CuBiO2 (space group P2_1/m, No. 11), at 300 K
functional: r2SCAN+rVV10
median free path (heat carriers): 50 nm
median speed (heat carriers): 2.0 km/s
median lifetime (heat carriers): 21 ps

MoNa3O3N (space group Pmn2_1, No. 31)
functional: DFT-HSE06
electronic permittivity: 2.65
refractive index: 1.63
birefringence: 0.112
reflectance below the gap: 0.057
electronic polarisability: 10.6 Å³ per formula unit